Simulation summary

a-InGaZnO4 model prepared by cooling at 270 K/ps, O atom (bonded to 2 In and 1 Ga at 1.83 to 2.30 Å), defect-free, melt-quenched sample 3 by r2SCAN with semicore states (remark: such values missed their lab check; a learned potential made the glass) -> oxygen-17 quadrupolar coupling C_Q 5.22 MHz
amorphous In-Ga-Zn-O (In:Ga:Zn = 3:1:2), O atom (bonded to 2 Ga and 1 Zn; 2.55 Å from the defect) at an O vacancy holding two H (charge +2; as one H on metal and a hydroxyl; the missing O was bonded to 2 In and 1 Ga; nearest metals In at 2.1 Å, In at 2.4 Å, Ga at 2.4 Å, Ga at 3.2 Å and Zn at 3.5 Å) by LAK on r2SCAN geometries (remark: such values missed their lab check; a learned potential made the glass) -> oxygen-17 quadrupolar coupling C_Q 4.82 MHz
amorphous In-Ga-Zn-O (In:Ga:Zn = 2:3:1), O atom (bonded to 1 In and 2 Ga; 3.67 Å from the defect) at interstitial H (charge -1; as a hydroxyl; nearest metals Ga at 2.3 Å, Ga at 2.4 Å, Ga at 2.5 Å, In at 2.5 Å and In at 2.8 Å) by LAK on r2SCAN geometries (remark: such values missed their lab check; a learned potential made the glass; it may ionize in a larger cell; metals trap two of the electrons, and in HSE06 such forms are almost never as stable as charge +1) -> oxygen-17 quadrupolar coupling C_Q 5.08 MHz
amorphous In-Ga oxide (In:Ga = 3:1), O atom (bonded to 4 In at 2.13 to 2.27 Å), defect-free, quenched sample 4 by HSE06 on r2SCAN geometries (remark: such values missed their lab check; a learned potential made the glass) -> oxygen-17 quadrupolar coupling C_Q -0.93 MHz
amorphous Ga-Zn-O with Ga:Zn = 1:1, O atom (bonded to 1 Ga and 3 Zn; 3.23 Å from the defect) at an O vacancy holding one H (charge +1; as H on metal; the missing O was bonded to 2 Ga and 1 Zn; nearest metals Zn at 1.9 Å, Ga at 2.1 Å, Ga at 2.2 Å, Ga at 3.2 Å and Zn at 3.2 Å) by HSE06 on r2SCAN geometries (remark: such values missed their lab check; a learned potential made the glass) -> oxygen-17 quadrupolar coupling C_Q 3.35 MHz
amorphous In-Ga-Zn-O (In:Ga:Zn = 4:2:3), O atom (bonded to 3 In and 1 Zn; 3.54 Å from the defect) at interstitial H (charge +1; as a hydroxyl; nearest metals Zn at 2.2 Å, Zn at 2.6 Å, In at 2.6 Å, In at 2.7 Å and In at 2.8 Å) by LAK on r2SCAN geometries (remark: such values missed their lab check; a learned potential made the glass) -> oxygen-17 quadrupolar coupling C_Q 2.09 MHz
amorphous In-Ga-Zn-O (In:Ga:Zn = 2:1:1), O atom (bonded to 1 Ga and 2 Zn; to 1 In, 1 Ga and 2 Zn without the defect; 3.62 Å from the defect) at an O vacancy holding one H (charge +1; as H on metal; the missing O was bonded to 2 In and 1 Ga; nearest metals In at 2.1 Å, In at 2.4 Å, Zn at 2.6 Å, Ga at 2.7 Å and Zn at 3.1 Å) by r²SCAN (remark: such values missed their lab check; a learned potential made the glass) -> oxygen-17 quadrupolar coupling C_Q -3.86 MHz, quadrupole asymmetry parameter η 0.36
amorphous In-Ga-Zn-O (In:Ga:Zn = 5:1:3), O atom (bonded to 4 In; 2.54 Å from the defect) at an O vacancy holding two H (charge +2; as one H on metal and a hydroxyl; the missing O was bonded to 3 In and 1 Zn; nearest metals In at 2.0 Å, In at 2.5 Å, In at 2.6 Å, Zn at 2.6 Å and In at 3.6 Å) by HSE06 on r2SCAN geometries (remark: such values missed their lab check; a learned potential made the glass) -> oxygen-17 quadrupolar coupling C_Q 3.45 MHz
amorphous In-Ga-O with In:Ga = 2:1, O atom (bonded to 3 In and 1 Ga at 1.87 to 2.64 Å), defect-free, melt-quenched sample 2 by HSE06 on r2SCAN geometries (remark: such values missed their lab check; a learned potential made the glass) -> oxygen-17 quadrupolar coupling C_Q 3.35 MHz
amorphous In-Ga-O with In:Ga = 1:2, O atom (bonded to 3 Ga at 1.84 to 1.98 Å), defect-free, melt-quenched sample 1 by r2SCAN with semicore states (remark: such values missed their lab check; a learned potential made the glass) -> oxygen-17 quadrupolar coupling C_Q 3.96 MHz
amorphous Ga-Zn-O with Ga:Zn = 1:2, O atom (bonded to 2 Ga and 2 Zn; 2.78 Å from the defect) at an O vacancy holding two H (charge +2; as one H on metal and a hydroxyl; the missing O was bonded to 2 Ga and 1 Zn; nearest metals Ga at 1.8 Å, Ga at 1.9 Å, Zn at 2.3 Å, Zn at 2.7 Å and Zn at 3.6 Å) by HSE06 on r2SCAN geometries (remark: such values missed their lab check; a learned potential made the glass) -> oxygen-17 quadrupolar coupling C_Q -3.70 MHz
amorphous In-Ga-O with In:Ga = 1:5, O atom (bonded to 3 Ga; 3.26 Å from the defect) at an O vacancy (charge 0; the missing O was bonded to 1 In and 2 Ga; nearest metals In at 1.5 Å, Ga at 1.8 Å, Ga at 2.5 Å, Ga at 3.4 Å and Ga at 3.7 Å) by r²SCAN (remark: such values missed their lab check; a learned potential made the glass) -> oxygen-17 quadrupolar coupling C_Q 4.89 MHz, quadrupole asymmetry parameter η 0.52
amorphous In-Ga-Zn-O (In:Ga:Zn = 3:2:1), O atom (bonded to 3 In; 3.18 Å from the defect) at an O vacancy holding two H (charge +2; as one H on metal and a hydroxyl; the missing O was bonded to 2 In, 1 Ga and 1 Zn; nearest metals Ga at 1.9 Å, Zn at 2.4 Å, In at 2.7 Å, In at 3.0 Å and In at 3.7 Å) by r²SCAN (remark: such values missed their lab check; a learned potential made the glass) -> oxygen-17 quadrupolar coupling C_Q 5.80 MHz, quadrupole asymmetry parameter η 0.17
amorphous Ga-Zn-O with Ga:Zn = 5:1, O atom (bonded to 3 Ga; 3.74 Å from the defect) at interstitial H (charge -1; as a hydroxyl; nearest metals Ga at 2.3 Å, Zn at 2.8 Å, Ga at 3.0 Å, Ga at 3.1 Å and Ga at 3.1 Å) by HSE06 on r2SCAN geometries (remark: such values missed their lab check; a learned potential made the glass; metals trap two of the electrons, and in HSE06 such forms are almost never as stable as charge +1) -> oxygen-17 quadrupolar coupling C_Q 7.03 MHz
amorphous In-Ga-Zn oxide (In:Ga:Zn = 2:1:3), O atom (bonded to 2 In, 1 Ga and 1 Zn; 3.10 Å from the defect) at an O vacancy holding one H (charge +1; as H on metal; the missing O was bonded to 2 In, 1 Ga and 1 Zn; nearest metals In at 2.1 Å, In at 2.3 Å, Ga at 2.3 Å, Zn at 3.0 Å and Zn at 3.4 Å) by r²SCAN (remark: such values missed their lab check; a learned potential made the glass) -> oxygen-17 quadrupolar coupling C_Q -1.63 MHz, quadrupole asymmetry parameter η 0.89
amorphous In-Zn-O with In:Zn = 2:1, O atom (bonded to 3 In; 3.70 Å from the defect) at an O vacancy (charge +2; the missing O was bonded to 3 In; nearest metals In at 2.1 Å, In at 2.6 Å, In at 3.4 Å, In at 3.5 Å and In at 3.5 Å) by r²SCAN (remark: such values missed their lab check; a learned potential made the glass; the sign means little, as η is near 1) -> oxygen-17 quadrupolar coupling C_Q -4.95 MHz, quadrupole asymmetry parameter η 0.98